Computed values

When the H2O/2OH defect from one additional water molecule in a-InGaZnO4 (3 K/ps quench) (charge 0, as two hydroxyls, with O bonded to Ga at 1.90 Å, In at 2.29 Å, and O bonded to Ga at 1.99 Å, Ga at 2.05 Å, Zn at 2.21 Å) is calculated with r2SCAN (remark: a learned potential made the glass), the highest harmonic wavenumber of the defect's atoms, with the host held is 3727 cm-1 and the mean Bader charge of that O is -1.29 e. We ran r2SCAN on a-In-Zn-O (In:Zn = 2:1) containing an Cl_i defect (charge -1, as a chloride ion, with Cl bonded to Zn at 2.38 Å, Zn at 2.39 Å, In at 2.67 Å) (remark: a learned potential made the glass) and found that its highest harmonic wavenumber of the defect's atoms, with the host held is 239 cm-1 and its Bader charge of that Cl is -0.67 e. We ran r2SCAN on F_i in a-In-Ga-Zn-O (In:Ga:Zn = 1:4:1) (charge -1, as a fluoride ion, with F bonded to Ga at 2.02 Å, In at 2.11 Å) (remark: a learned potential made the glass) and found that its highest harmonic wavenumber of the defect's atoms, with the host held is 409 cm-1 and its Bader charge of that F is -0.79 e. We ran r2SCAN on Cl_i in a-In-Ga-Zn-O (In:Ga:Zn = 1:3:6) (charge -1, as a chloride ion, with Cl bonded to Zn at 2.28 Å, Zn at 2.34 Å) (remark: a learned potential made the glass) and found that its highest harmonic wavenumber of the defect's atoms, with the host held is 280 cm-1 and its Bader charge of that Cl is -0.66 e. When a substitutional fluorine impurity (F_O) in an amorphous oxide of In and Zn in the atomic ratio 1:2 (charge -1, as a fluoride ion, with two electrons trapped near it, with F bonded to Zn at 1.97 Å, Zn at 2.07 Å, Zn at 2.16 Å) is calculated with r2SCAN (remark: a learned potential made the glass; in a larger cell the conduction band may take its electrons), the highest harmonic wavenumber of the defect's atoms, with the host held is 374 cm-1 and the Bader charge of that F is -0.80 e. We ran r2SCAN on interstitial F in amorphous In-Ga-Zn oxide (In:Ga:Zn = 5:1:3) (charge -1, as a fluoride ion, with F bonded to In at 2.16 Å, In at 2.16 Å, In at 2.40 Å) (remark: a learned potential made the glass) and found that its highest harmonic wavenumber of the defect's atoms, with the host held is 420 cm-1 and its Bader charge of that F is -0.79 e. We ran r2SCAN on a substitutional fluorine impurity (F_O) in amorphous In-Ga-Zn-O of composition In:Ga:Zn = 5:1:6 (charge -1, as a fluoride ion, with two electrons trapped near it, with F bonded to Zn at 2.03 Å, Zn at 2.17 Å, In at 2.25 Å) (remark: a learned potential made the glass; in a larger cell the conduction band may take its electrons) and found that its highest harmonic wavenumber of the defect's atoms, with the host held is 382 cm-1 and its Bader charge of that F is -0.82 e. When the H2O/2OH defect from one additional water molecule in amorphous In-Ga-Zn-O (cation composition 3:1:1) (charge 0, as two hydroxyls, with O bonded to In at 2.15 Å, In at 2.19 Å, In at 2.23 Å, and O bonded to Ga at 2.14 Å, In at 2.25 Å, In at 2.32 Å) is calculated with r2SCAN (remark: a learned potential made the glass), the highest harmonic wavenumber of the defect's atoms, with the host held is 3756 cm-1 and the mean Bader charge of that O is -1.29 e. We ran r2SCAN on a substitutional fluorine impurity (F_O) in amorphous In-Ga-Zn-O of composition In:Ga:Zn = 2:3:1 (charge -1, as a fluoride ion, with two electrons trapped near it, with F bonded to Ga at 2.05 Å, In at 2.19 Å) (remark: a learned potential made the glass; in a larger cell the conduction band may take its electrons) and found that its highest harmonic wavenumber of the defect's atoms, with the host held is 376 cm-1 and its Bader charge of that F is -0.82 e. When a-Ga-Zn-O (Ga:Zn = 2:1) containing an O_i defect (charge -2, as an oxide ion, with O bonded to Ga at 1.90 Å, Ga at 1.97 Å, Zn at 2.00 Å, Zn at 2.37 Å) is calculated with r2SCAN (remark: a learned potential made the glass), the highest harmonic wavenumber of the defect's atoms, with the host held is 563 cm-1 and the Bader charge of that O is -1.32 e. We ran r2SCAN on N on O's site in amorphous In-Ga-Zn oxide (In:Ga:Zn = 3:2:1) (charge -1, as a nitride ion, with N bonded to Ga at 1.89 Å, Zn at 2.00 Å, In at 2.12 Å, In at 2.13 Å) (remark: a learned potential made the glass) and found that its highest harmonic wavenumber of the defect's atoms, with the host held is 639 cm-1 and its Bader charge of that N is -1.52 e. When F_i in a-In-Ga-Zn-O (In:Ga:Zn = 2:1:1) (charge -1, as a fluoride ion, with F bonded to In at 2.14 Å, In at 2.19 Å) is calculated with r2SCAN (remark: a learned potential made the glass), the highest harmonic wavenumber of the defect's atoms, with the host held is 415 cm-1 and the Bader charge of that F is -0.80 e. When O_i in a-In-Ga-Zn-O (In:Ga:Zn = 2:1:2) (charge -2, as an oxide ion, with O bonded to Ga at 1.90 Å, In at 2.13 Å, In at 2.17 Å) is calculated with r2SCAN (remark: a learned potential made the glass), the highest harmonic wavenumber of the defect's atoms, with the host held is 560 cm-1 and the Bader charge of that O is -1.32 e. When a-In-Ga-O (In:Ga = 1:1) containing an Cl_i defect (charge -1, as a chloride ion, with Cl bonded to Ga at 2.52 Å, In at 2.70 Å, In at 2.80 Å) is calculated with r2SCAN (remark: a learned potential made the glass), the highest harmonic wavenumber of the defect's atoms, with the host held is 248 cm-1 and the Bader charge of that Cl is -0.69 e. When a substitutional fluorine impurity (F_O) in an amorphous oxide of In and Zn in the atomic ratio 1:3 (charge +1, as a fluoride ion, with F bonded to Zn at 2.09 Å, In at 2.10 Å, Zn at 2.16 Å) is calculated with r2SCAN (remark: a learned potential made the glass), the highest harmonic wavenumber of the defect's atoms, with the host held is 412 cm-1 and the Bader charge of that F is -0.79 e. We ran r2SCAN on a substitutional fluorine impurity (F_O) in amorphous In-Ga-Zn-O of composition In:Ga:Zn = 1:3:2 (charge -1, as a fluoride ion, with two electrons trapped near it, with F bonded to Ga at 1.94 Å, Zn at 2.37 Å, Zn at 2.41 Å) (remark: a learned potential made the glass; in a larger cell the conduction band may take its electrons; the ion has left its site, so it's more like an interstitial near a neutral vacancy) and found that its highest harmonic wavenumber of the defect's atoms, with the host held is 380 cm-1 and its Bader charge of that F is -0.81 e. We ran r2SCAN on the H2O/2OH defect from one additional water molecule in amorphous In-Ga-Zn-O (cation composition 1:2:1) (charge 0, as two hydroxyls, with O bonded to Ga at 1.88 Å, Ga at 1.90 Å, and O bonded to Ga at 1.98 Å, Ga at 2.00 Å) (remark: a learned potential made the glass) and found that its highest harmonic wavenumber of the defect's atoms, with the host held is 3717 cm-1 and its mean Bader charge of that O is -1.29 e. When interstitial O in amorphous In-Ga oxide (In:Ga = 1:5) (charge -2, as an oxide ion, with O bonded to Ga at 1.84 Å, Ga at 1.93 Å, Ga at 2.05 Å) is calculated with r2SCAN (remark: a learned potential made the glass), the highest harmonic wavenumber of the defect's atoms, with the host held is 669 cm-1 and the Bader charge of that O is -1.32 e. When a substitutional fluorine impurity (F_O) in an amorphous oxide of Ga and Zn in the atomic ratio 5:1 (charge -1, as a fluoride ion, with two electrons trapped near it, with F bonded to Ga at 1.90 Å, Ga at 2.12 Å) is calculated with r2SCAN (remark: a learned potential made the glass), the highest harmonic wavenumber of the defect's atoms, with the host held is 403 cm-1 and the Bader charge of that F is -0.79 e. We ran r2SCAN on a substitutional fluorine impurity (F_O) in an amorphous oxide of Ga and Zn in the atomic ratio 1:2 (charge +1, as a fluoride ion, with F bonded to Zn at 1.97 Å, Zn at 2.10 Å, Zn at 2.13 Å) (remark: a learned potential made the glass) and found that its highest harmonic wavenumber of the defect's atoms, with the host held is 417 cm-1 and its Bader charge of that F is -0.80 e. We ran r2SCAN on a substitutional fluorine impurity (F_O) in an amorphous oxide of In and Ga in the atomic ratio 3:1 (charge +1, as a fluoride ion, with F bonded to Ga at 2.12 Å, In at 2.20 Å, In at 2.41 Å, In at 2.44 Å) (remark: a learned potential made the glass) and found that its highest harmonic wavenumber of the defect's atoms, with the host held is 367 cm-1 and its Bader charge of that F is -0.81 e. When F_i in a-In-Ga-Zn-O (In:Ga:Zn = 2:1:3) (charge -1, as a fluoride ion, with F bonded to Zn at 2.06 Å, In at 2.19 Å, Zn at 2.44 Å, In at 2.54 Å) is calculated with r2SCAN (remark: a learned potential made the glass), the highest harmonic wavenumber of the defect's atoms, with the host held is 364 cm-1 and the Bader charge of that F is -0.81 e. When a substitutional fluorine impurity (F_O) in an amorphous oxide of Ga and Zn in the atomic ratio 1:5 (charge -1, as a fluoride ion, with two electrons trapped near it, with F bonded to Zn at 2.02 Å, Zn at 2.19 Å, Zn at 2.24 Å) is calculated with r2SCAN (remark: a learned potential made the glass; the ion has left its site, so it's more like an interstitial near a neutral vacancy), the highest harmonic wavenumber of the defect's atoms, with the host held is 320 cm-1 and the Bader charge of that F is -0.81 e. When F interstitial defect in amorphous In2O3 (charge -1, as a fluoride ion, with F bonded to In at 2.20 Å, In at 2.23 Å, In at 2.25 Å) is calculated with r2SCAN (remark: a learned potential made the glass), the highest harmonic wavenumber of the defect's atoms, with the host held is 411 cm-1 and the Bader charge of that F is -0.80 e.